With DFT-r2SCAN, we obtain for KAl3Si2F18 (space group P-3m1) an average surface energy γ_avg of the Wulff particle of 0.33 J/m2, a Wulff area fraction of the main facet family of 49 %, a flatness of the equilibrium crystal habit of 2.51, an equilibrium crystal shape (ECS) elongation of 1, a sphericity (Wulff construction) of 0.80 and a formation energy at a particle size of 5 nm of -3.548 eV atom⁻¹.
With r2SCAN+rVV10, we obtain for triclinic Hg2Mo3I8 (space group P-1) an average surface energy γ_avg of the Wulff particle of 0.15 J/m2, a Wulff area fraction of the main facet family of 35 %, a flatness of the equilibrium crystal habit of 1.35, an equilibrium crystal shape (ECS) elongation of 1.16, a sphericity (Wulff construction) of 0.86 and a formation energy at a particle size of 5 nm of -0.330 eV atom⁻¹.
With DFT-r2SCAN, we obtain for tetragonal PbBiAl2O5F (space group P42/m) an average surface energy γ_avg of the Wulff particle of 0.46 J/m2, a Wulff area fraction of the main facet family of 77 %, a flatness of the equilibrium crystal habit of 1, an equilibrium crystal shape (ECS) elongation of 2.22, a sphericity (Wulff construction) of 0.80 and a formation energy at a particle size of 5 nm of -2.363 eV atom⁻¹.
With DFT-r2SCAN, we obtain for orthorhombic Y6Ge4SiTe (space group Cmcm) an average surface energy γ_avg of the Wulff particle of 0.40 J/m2, a Wulff area fraction of the main facet family of 70 %, a flatness of the equilibrium crystal habit of 4.55, an equilibrium crystal shape (ECS) elongation of 1.14, a sphericity (Wulff construction) of 0.62 and a formation energy at a particle size of 5 nm of -0.941 eV atom⁻¹.
With r2SCAN+rVV10, we obtain for monoclinic CsRbWMo2Tc3Sb3Se3 (space group P21/m) an average surface energy γ_avg of the Wulff particle of 0.36 J/m2, a Wulff area fraction of the main facet family of 31 %, a flatness of the equilibrium crystal habit of 1.07, an equilibrium crystal shape (ECS) elongation of 3.78, a sphericity (Wulff construction) of 0.75 and a formation energy at a particle size of 5 nm of -0.374 eV atom⁻¹.
With DFT-r2SCAN, we obtain for trigonal Ti4Cd2Zn2B7 (space group P-3m1) an average surface energy γ_avg of the Wulff particle of 0.71 J/m2, a Wulff area fraction of the main facet family of 80 %, a flatness of the equilibrium crystal habit of 8.26 and an equilibrium crystal shape (ECS) elongation of 1.
Calculations on 4H-Ag (space group P63/mmc) with r2SCAN+rVV10 yield an average surface energy γ_avg of the Wulff particle of 1.25 J/m2, a Wulff area fraction of the main facet family of 42 %, a flatness of the equilibrium crystal habit of 1, an equilibrium crystal shape (ECS) elongation of 1, a sphericity (Wulff construction) of 0.95 and a formation energy at a particle size of 5 nm of 0.170 eV atom⁻¹. Experimentally, Ag (Fm-3m) has a mean surface energy of 1.1 J/m² (at the melting point).
Calculations on orthorhombic ScGe3 (space group Cmcm) with DFT-r2SCAN yield an average surface energy γ_avg of the Wulff particle of 0.99 J/m2, a Wulff area fraction of the main facet family of 30 %, a flatness of the equilibrium crystal habit of 1.04, an equilibrium crystal shape (ECS) elongation of 1.07, a sphericity (Wulff construction) of 0.96 and a formation energy at a particle size of 5 nm of -0.241 eV atom⁻¹.
Calculations on trigonal In3Se4 (space group P-3m1) with r2SCAN+rVV10 yield an average surface energy γ_avg of the Wulff particle of 0.33 J/m2, a Wulff area fraction of the main facet family of 52 %, a flatness of the equilibrium crystal habit of 2.27, an equilibrium crystal shape (ECS) elongation of 1 and a formation energy at a particle size of 5 nm of -0.578 eV atom⁻¹.
Calculations on ZnTeO4 (space group P4/m) with DFT-PBEsol yield an average surface energy γ_avg of the Wulff particle of 0.28 J/m2, a Wulff area fraction of the main facet family of 86 %, a flatness of the equilibrium crystal habit of 1, an equilibrium crystal shape (ECS) elongation of 4.58 and a formation energy at a particle size of 5 nm of -1.057 eV atom⁻¹.
Calculations on tetragonal K2Zn7Sn2As8 (space group P42/nmc) with r2SCAN+rVV10 yield an average surface energy γ_avg of the Wulff particle of 0.39 J/m2, a Wulff area fraction of the main facet family of 63 %, a flatness of the equilibrium crystal habit of 3.52, an equilibrium crystal shape (ECS) elongation of 1, a sphericity (Wulff construction) of 0.70 and a formation energy at a particle size of 5 nm of -0.226 eV atom⁻¹.
Calculations on orthorhombic LiCa2CeSeS3 (space group Pnma) with DFT-r2SCAN yield an average surface energy γ_avg of the Wulff particle of 0.46 J/m2, a Wulff area fraction of the main facet family of 67 %, a flatness of the equilibrium crystal habit of 1.02, an equilibrium crystal shape (ECS) elongation of 1.03, a sphericity (Wulff construction) of 0.81 and a formation energy at a particle size of 5 nm of -2.109 eV atom⁻¹.
With r2SCAN+rVV10, we obtain for CsSc16Hf6Te36 (space group P2/m) an average surface energy γ_avg of the Wulff particle of 0.22 J/m2, a Wulff area fraction of the main facet family of 72 %, a flatness of the equilibrium crystal habit of 4.89, an equilibrium crystal shape (ECS) elongation of 1.08, a sphericity (Wulff construction) of 0.60 and a formation energy at a particle size of 5 nm of -1.194 eV atom⁻¹.
With r2SCAN+rVV10, we obtain for tetragonal La5Os2Si2Sb2O3Br (space group P4/nmm) an average surface energy γ_avg of the Wulff particle of 0.61 J/m2, a Wulff area fraction of the main facet family of 70 %, a flatness of the equilibrium crystal habit of 4.76, an equilibrium crystal shape (ECS) elongation of 1, a sphericity (Wulff construction) of 0.64 and a formation energy at a particle size of 5 nm of -1.946 eV atom⁻¹.
With DFT-r2SCAN, we obtain for trigonal Lu3O (space group P-3m1) an average surface energy γ_avg of the Wulff particle of 0.93 J/m2, a Wulff area fraction of the main facet family of 35 %, a flatness of the equilibrium crystal habit of 1.66, an equilibrium crystal shape (ECS) elongation of 1, a sphericity (Wulff construction) of 0.88 and a formation energy at a particle size of 5 nm of -1.355 eV atom⁻¹.
Calculations on monoclinic Na2ZnB2O5 (space group C2/c) with DFT-r2SCAN yield an average surface energy γ_avg of the Wulff particle of 0.38 J/m2, a Wulff area fraction of the main facet family of 73 %, a flatness of the equilibrium crystal habit of 1.05, an equilibrium crystal shape (ECS) elongation of 2.8, a sphericity (Wulff construction) of 0.77 and a formation energy at a particle size of 5 nm of -2.198 eV atom⁻¹.
With r2SCAN+rVV10, we obtain for tetragonal CsSr6N12 (space group I4/mmm) an average surface energy γ_avg of the Wulff particle of 0.32 J/m2, a Wulff area fraction of the main facet family of 57 %, a flatness of the equilibrium crystal habit of 2.73, an equilibrium crystal shape (ECS) elongation of 1 and a formation energy at a particle size of 5 nm of -0.596 eV atom⁻¹.
With r2SCAN+U, we obtain for monoclinic ordered W0.5Mo0.5O3 (space group P21/c) (remark: with most of the surface rearranged) an average surface energy γ_avg of the Wulff particle of 0.57 J/m2, a Wulff area fraction of the main facet family of 45 %, a flatness of the equilibrium crystal habit of 1.44, an equilibrium crystal shape (ECS) elongation of 1.38 and a formation energy at a particle size of 5 nm of -1.946 eV atom⁻¹.
Calculations on hexagonal KSc18Te21 (space group P-62m) with r2SCAN+rVV10 yield an average surface energy γ_avg of the Wulff particle of 0.39 J/m2, a Wulff area fraction of the main facet family of 63 %, a flatness of the equilibrium crystal habit of 3.21, an equilibrium crystal shape (ECS) elongation of 1, a sphericity (Wulff construction) of 0.71 and a formation energy at a particle size of 5 nm of -1.272 eV atom⁻¹.
Calculations on monoclinic V5O9 (space group C2/c) with DFT-r2SCAN yield an average surface energy γ_avg of the Wulff particle of 0.89 J/m2, a Wulff area fraction of the main facet family of 23 %, a flatness of the equilibrium crystal habit of 1.22, an equilibrium crystal shape (ECS) elongation of 1.17, a sphericity (Wulff construction) of 0.92 and a formation energy at a particle size of 5 nm of -2.515 eV atom⁻¹.
Calculations on tetragonal KSr2Nb3Ru8Sn5 (space group P4/mmm) with r2SCAN+rVV10 yield an average surface energy γ_avg of the Wulff particle of 0.60 J/m2, a Wulff area fraction of the main facet family of 74 %, a flatness of the equilibrium crystal habit of 5.64, an equilibrium crystal shape (ECS) elongation of 1, a sphericity (Wulff construction) of 0.58 and a formation energy at a particle size of 5 nm of -0.218 eV atom⁻¹.
Calculations on Ni4Cu20Be22PbSn (space group P4mm) with DFT-r2SCAN yield an average surface energy γ_avg of the Wulff particle of 0.74 J/m2, a Wulff area fraction of the main facet family of 73 %, a flatness of the equilibrium crystal habit of 5.47, an equilibrium crystal shape (ECS) elongation of 1 and a formation energy at a particle size of 5 nm of -0.034 eV atom⁻¹.
With DFT-r2SCAN, we obtain for monoclinic potassium ditungstate (space group P21/c) an average surface energy γ_avg of the Wulff particle of 0.38 J/m2, a Wulff area fraction of the main facet family of 51 %, a flatness of the equilibrium crystal habit of 2.28, an equilibrium crystal shape (ECS) elongation of 1.19, a sphericity (Wulff construction) of 0.80 and a formation energy at a particle size of 5 nm of -2.344 eV atom⁻¹.
With DFT-r2SCAN, we obtain for tetragonal Ra2SnO4 (space group I4/mmm) an average surface energy γ_avg of the Wulff particle of 0.68 J/m2, a Wulff area fraction of the main facet family of 52 %, a flatness of the equilibrium crystal habit of 2.07 and an equilibrium crystal shape (ECS) elongation of 1.
Calculations on Y2Si2O7 (space group P2/c) with r2SCAN+rVV10 yield an average surface energy γ_avg of the Wulff particle of 0.97 J/m2, a Wulff area fraction of the main facet family of 38 %, a flatness of the equilibrium crystal habit of 1.27, an equilibrium crystal shape (ECS) elongation of 1.07, a sphericity (Wulff construction) of 0.84 and a formation energy at a particle size of 5 nm of -3.405 eV atom⁻¹.
With DFT-r2SCAN, we obtain for tetragonal CsTa26S4 (space group P4/mmm) an average surface energy γ_avg of the Wulff particle of 0.61 J/m2, a Wulff area fraction of the main facet family of 80 %, a flatness of the equilibrium crystal habit of 7.26, an equilibrium crystal shape (ECS) elongation of 1, a sphericity (Wulff construction) of 0.52 and a formation energy at a particle size of 5 nm of -0.130 eV atom⁻¹.
Calculations on hexagonal Ta3Ga2C2 (space group P63/mmc) with DFT-r2SCAN yield an average surface energy γ_avg of the Wulff particle of 1.84 J/m2, a Wulff area fraction of the main facet family of 46 %, a flatness of the equilibrium crystal habit of 1, an equilibrium crystal shape (ECS) elongation of 1.01, a sphericity (Wulff construction) of 0.91 and a formation energy at a particle size of 5 nm of -0.323 eV atom⁻¹.
Calculations on Hf7N8 (space group R-3m) with r2SCAN+rVV10 yield an average surface energy γ_avg of the Wulff particle of 1.17 J/m2, a Wulff area fraction of the main facet family of 56 %, a flatness of the equilibrium crystal habit of 3.17, an equilibrium crystal shape (ECS) elongation of 1, a sphericity (Wulff construction) of 0.75 and a formation energy at a particle size of 5 nm of -1.764 eV atom⁻¹.
With r2SCAN+rVV10, we obtain for hexagonal K3Rh9In3Sn8 (space group P-6m2) an average surface energy γ_avg of the Wulff particle of 0.36 J/m2, a Wulff area fraction of the main facet family of 77 %, a flatness of the equilibrium crystal habit of 6.1, an equilibrium crystal shape (ECS) elongation of 1, a sphericity (Wulff construction) of 0.56 and a formation energy at a particle size of 5 nm of -0.290 eV atom⁻¹.
Calculations on BaGe (space group Cmcm) with r2SCAN+rVV10 yield an average surface energy γ_avg of the Wulff particle of 0.53 J/m2, a Wulff area fraction of the main facet family of 49 %, a flatness of the equilibrium crystal habit of 1.34, an equilibrium crystal shape (ECS) elongation of 1.24, a sphericity (Wulff construction) of 0.85 and a formation energy at a particle size of 5 nm of -0.593 eV atom⁻¹.
Calculations on Nb7N9 (space group P3121) with DFT-r2SCAN yield an average surface energy γ_avg of the Wulff particle of 1.49 J/m2, a flatness of the equilibrium crystal habit of 1, an equilibrium crystal shape (ECS) elongation of 1.01 and a formation energy at a particle size of 5 nm of -1.072 eV atom⁻¹.
Calculations on BaNb2O6 (space group C2/m) with DFT-r2SCAN yield an average surface energy γ_avg of the Wulff particle of 0.66 J/m2, a Wulff area fraction of the main facet family of 32 %, a flatness of the equilibrium crystal habit of 1, an equilibrium crystal shape (ECS) elongation of 1.28, a sphericity (Wulff construction) of 0.92 and a formation energy at a particle size of 5 nm of -2.999 eV atom⁻¹.